Computed values

tetragonal LaGaAl3 in I4mm by PET-MAD-S 1.6 (machine-learned potential) => bulk modulus K 78 GPa
tetragonal PoAlGaS4 in I-4 by PET-MAD-S 1.6 (machine-learned potential) => bulk modulus K 23 GPa
rhombohedral YSbO3 in R3m by PET-OMat-S (machine-learned potential) => bulk modulus K 65 GPa
rhombohedral Cd6HgSe3Te4 in R3m by MACE-MPA-0 (machine-learned potential) => bulk modulus K 36 GPa
rhombohedral CaLa2SiO6 in R-3 by DFT-PBEsol => bulk modulus K 154 GPa
ZnAl3 in Cmmm by DFT-PBEsol => bulk modulus K 83 GPa
W2Ti2Si3Ge in Pm by DFT-PBEsol => bulk modulus K 179 GPa
tetragonal B2CSe in I-42d by DFT (LDA) => bulk modulus K 210 GPa
tetragonal CsAgC2 in P4/mmm by DFT-PBEsol => bulk modulus K 27 GPa
monoclinic Ca6Se3O2 in C2/m by MACE-MPA-0 (machine-learned potential) => bulk modulus K 44 GPa
monoclinic CdHgSb4S8 in C2/m by PET-OMat-S+D3(BJ) (machine-learned potential) => bulk modulus K 35 GPa
cubic TiCu5 in F-43m by EAM (force field) => bulk modulus K 107 GPa